Calculated properties

alpha-Al2O3 in R-3c, Si on Al's site next to Zn on Al's site, charge +1, spin 1/2, about C1 symmetry, nucleus: O with 3 Al at 1.84 to 1.95 Å and 1 Zn at 1.92 Å, 2.7 Å from the atom with the most spin; DD-PBE0 on HSE06 geometries; isotropic ¹⁷O hyperfine constant A_iso: -26.8 MHz; axial component of the ¹⁷O hyperfine tensor, (A∥ − A_iso)/2: -28.3 MHz; ¹⁷O NQCC: -4.28 MHz; Voronoi spin population of the atom: 0.163 electrons
atomic Cl adsorbed on Si-terminated NiSi2(111) precovered with 1.7 PF3 per nm², 1.15 nm² cell; optB88-vdW//rev-vdW-DF2 (remark: the same calculation in rev-vdW-DF2 missed its lab check on clean surfaces; an adsorbed state may be short-lived); surface binding energy of the adsorbate, E_b (negative if bound): -3.67 eV; ΔΔE_ads vs. clean surface (positive = weaker binding): -0.10 eV
orthorhombic NiSi in Pnma, random distribution of Mg on the Si sublattice, concentration 12% on the silicon sublattice, 6.2 per 100 sites overall; r2SCAN on PBEsol geometries (remark: a cell changed shape, which a film might not allow); Fermi-level DOS per atom: 0.22 states/(eV atom)
AlAs (F-43m) with Sn on 3.12% of the Al sites (6.8×10²⁰ cm⁻³), periodic array of neutral dopants, at the undoped r2SCAN lattice, no spin-orbit coupling; TASK on r2SCAN geometries (remark: not checked against measurements); calculated band gap E_g of the undoped host: 2.451 eV
gaseous Ge(dmae)2, name: bis(2-dimethylaminoethoxo)germanium; ωB97M-V without VV10//ωB97X-D3(BJ); dipole moment: 0.22 D
O-site N near the a-HfO2/a-InGa3Zn2O8 interface, at a depth of 0.6 Å in amorphous InGa3Zn2O8 from interface 1; TASK (remark: one site in one model; a metastable level in HSE06; the glass itself may hold the carrier; includes a wider rearrangement of the stack; the same calculation in HSE06 missed its lab check); E_t − E_v (+1/0), a-InGa3Zn2O8: 1.96 eV
protolytic elimination of HF from NbF3I2 + HI to form NbF2I3 in the gas phase; ωB97M-V//ωB97X-D3(BJ) (remark: this method missed its lab check on transition metals' reaction enthalpies); ΔH of reaction at 298 K: 36.6 kJ/mol; reaction Gibbs free energy (T = 100 °C, p = 1 bar): 42.5 kJ/mol; reaction Gibbs free energy (T = 200 °C, p = 1 bar): 44.2 kJ/mol; reaction Gibbs free energy (T = 300 °C, p = 1 bar): 45.9 kJ/mol; reaction Gibbs free energy (T = 400 °C, p = 1 bar): 47.7 kJ/mol
amorphous HfO2 with 6.7 OH per nm², N atom (in C9H17N2Zr; bonded to 2 C and Zr, and to Hf of the surface) of the adsorbed product of the step O-H* + ZrCp(NMe2)3 → O-Zr(C5H5)(NMe2)2* + HNMe2, coverage 0.84 per nm²; r2SCAN on r2SCAN+rVV10 geometries (remark: one small patch, and a learned potential made the glass; the product may have lower forms); net Bader charge of the nitrogen atom in the ground state: -1.28 e; net Bader charge of the core-ionized nitrogen atom, core-hole charge included: -1.21 e; change in adsorbate Bader electron population from the ground state to the core-hole state (overestimates electron transfer): 0.19
a-InGaZnO (In:Ga:Zn = 2:1:3), nearest metal to an H on metal at interstitial H (charge -1); LAK on r2SCAN geometries (remark: such values missed their lab check, which had only other elements; a learned potential made the glass; some sites include a lasting rearrangement of the glass; most sites probably have a lower form); site-averaged magnitude of C_Q for ¹¹⁵In (6 sites with In in that position): 331 MHz; ¹¹⁵In nuclear quadrupole coupling constant C_Q (absolute value, minimum over 6 indium sites): 118 MHz; ¹¹⁵In nuclear quadrupole coupling constant C_Q (absolute value, maximum over 6 indium sites): 466 MHz; 1σ width of the distribution of indium-115 quadrupolar coupling (C_Q) magnitudes over 6 In sites: 117 MHz; size of the quadrupole coupling C_Q of ¹¹⁵In, mean over the 3 sites where it's bonded to 4 O and 1 H: 355 MHz; size of the quadrupole coupling C_Q of ¹¹⁵In, mean over the 3 sites where it's bonded to 5 O and 1 H: 307 MHz
reaction H2O* → OH* + H* on Rh(111) precovered with 1.3 hfac per nm², 1.57 nm² cell, hfac: hexafluoroacetylacetonate; rev-vdW-DF2 (remark: this method missed its lab check on clean surfaces' barriers); barrier height from the adsorbed reactant to the transition state: 1.29 eV; E_a of the reverse step, with the products adsorbed apart as the reference: 0.92 eV
Zn2SnO4 (P4122) doped with 3.1×10^21 cm^-3 Ta on Zn sites (12.5% substitution), charge-neutral periodic doping, site bonded to 6 oxygen atoms, cell fixed to the undoped r2SCAN lattice, dopant site symmetry 1, no spin-orbit interaction; DFT (r2SCAN) (remark: not checked against measurements; its carriers are neither clearly free nor bound); mean energy of the lowest Ta d majority-channel level in the conduction band above the VB edge: 3.19 eV; minimum energy of the lowest spin-majority Ta d level in the CB, measured from the valence band maximum: 3.02 eV; upper edge of the lowest majority-spin Ta d band in the conduction band, above the VBM: 3.31 eV; occupancy of the lowest majority-spin Ta d level in the conduction band: 87 %; Ta character of the lowest majority spin Ta d-derived conduction-band level: 69 %
Si(100)-(2×1):H with one H bonded to each Si of every dimer, band of the C-C stretch of CH2 bonded to C and Si (mixed with the rock of CH3 bonded to C; wag of CH2 bonded to C and Si; the higher in wavenumber of 2 such; one mode per cell) at the reacting site after the step Si-H* + Si(nPr)Cl3 → Si-Si(nPr)Cl2* + HCl, in-plane cell area of 1.2 nm²; r2SCAN+rVV10 (remark: the product may have lower forms); harmonic wavenumber: 1077 cm^-1
amorphous InGaZnO4 of low density (5.53 g/cm³), Zn atom (bonded to 4 O; 3.39 Å from the defect) at interstitial H (charge -1; as H on metal; nearest metals Ga at 1.5 Å, Ga at 2.7 Å, Ga at 2.8 Å, Ga at 3.2 Å and Zn at 3.3 Å); DFT (r2SCAN) (remark: such values missed their lab check; a learned potential made the glass; usually not the lowest form at this charge; includes a lasting rearrangement of the glass); zinc-67 quadrupolar coupling C_Q: -23.7 MHz; quadrupole asymmetry parameter η: 0.47
acid dissociation [WO2(C2H4NO2)(C2H5NO2)(OH)] ⇌ [WO3(C2H4NO2)(C2H5NO2)]⁻ + H⁺ in water, ligand, in any protonation state: glycinate; ωB97M-V/SMD//B3LYP-D4 with no outer waters and a literature proton hydration energy (remark: this method missed its lab check; the method's mean absolute error on like measurements is 4.1 log units); acid dissociation constant (pKa) at 25 °C: 4.4; standard free energy of reaction (ΔG°_r, 25 °C): 25.2 kJ/mol
Pd cluster with 5 atoms on Ti(0001), minimum-energy configuration found, non-reacted with the surface; RPBE (remark: the same calculation in r2SCAN+rVV10 missed its lab check; a larger cell may hold a lower, longer shape; the slab's magnetism may be an artefact; this method wrongly makes the bulk metal magnetic); E/atom above the bulk metal: -1.19 eV
bare MgO(100) surface, one impact of a neutral 50 eV Ar atom, incidence 0° from the normal, target 0.1 Å from the outermost atom, O, straight path 0.09 Å from O at the top and 0.10 Å from Mg located 2.1 Å below the top, T_slab = 0 K, at the projectile's maximum-force instant; DFT (r2SCAN) (remark: not checked against measurements; one trajectory, not a mean); PE vs. resting slab + distant projectile: 17.80 eV
gaseous SBr2, name: sulfur dibromide; binary-encounter-Bethe (BEB) theory on G0W0 levels//ωB97X-D3(BJ) (remark: not checked against measurements); electron-impact total ionization cross section (TICS) at 70 eV: 12.2 Å²; electron-impact total ionization cross section (TICS) at 100 eV: 11.4 Å²; electron-impact total ionization cross section (TICS) at 200 eV: 8.44 Å²; electron-impact total ionization cross section (TICS) at 500 eV: 4.69 Å²; electron-impact total ionization cross section (TICS) at 1000 eV: 2.78 Å²
one extra Sn atom in organosilicate glass (SiCOH) with a 1:1 methyl:Si ratio, midgap Fermi level; PBEsol on r2SCAN geometries (remark: not checked against measurements; the glass is a bond-switching model; a higher charge may be more stable; no lower charge was tried); equilibrium charge state: 0.00 e
monoclinic ZrO2, Mn at the Zr position, q = -2, S = 5/2, approximately C1 symmetry; hybrid DFT (HSE06); total spin population on the Mn atoms: 4.66 electrons; total spin population on the O atoms: 0.29 electrons; total spin population on the Zr atoms: 0.04 electrons
aqueous conversion of [Mn(C6H4O2)(OH)(H2O)2]⁻ (distorted trigonal bipyramidal, sextet, ligand bound by 2 phenolic O) to [Mn(C6H4O2)(OH)(H2O)]⁻ (tetrahedral, sextet, ligand bound by 2 phenolic O), balanced by liquid water; ligand, in any protonation state: catecholate; PBE0-D3(BJ)/SMD//B3LYP-D4 with no outer waters (remark: not checked against measurements); standard Gibbs energy change (ΔG°, 25 °C): -5.0 kJ/mol
reaction Ru(acac)2(CO)2* → Ru(CH3C(O)CC(CH3)O)(acac)(CO)2* + H* on Al-terminated RuAl(100) precovered with 14.9 Al per nm², 1.61 nm² cell, acac: acetylacetonate; rev-vdW-DF2 (remark: this method missed its lab check on clean surfaces' barriers; the program warned about an electronic state; an adsorbed state may be short-lived; the layer is metastable); barrier height from the adsorbed reactant to the transition state: 1.57 eV
the aqueous cleavage of the Zr-O bond of Zr(OH)3-OZr(OH)3 (a cluster model of ZrO2) by HF2⁻, 4 further explicit waters, etchant at 1 mol/L, a path on which the metal first binds the new group; r2SCAN-D4/SMD//B3LYP-D4 (remark: this method missed its lab check; includes the metal's uptake of water; the metal may hold too few waters; forms with a further bridge, which can be much lower, were left out); Gibbs free energy change from the separated reactants to the product complex at 25 °C: -134.4 kJ/mol
interstitial La atom in amorphous hydrogenated silicon carbonitride, a-SiCN:H, containing 21 at.% H, +1 charge state, Fermi level at the middle of the gap, averaged over supercells using the most stable site in each; DFT (r2SCAN) (remark: not checked against measurements; the glass is a bond-switching model; the guest binds to a flaw of the glass in some cells; the glass settled further in some cells); solution energy relative to bulk La: -3.96 eV; E_sol (ref. free La atom): -7.89 eV
cubic Cu in Fm-3m, substitutional Rh; PBEsol on r2SCAN geometries (remark: not checked against measurements); solution energy of Rh relative to bulk Rh: 0.06 eV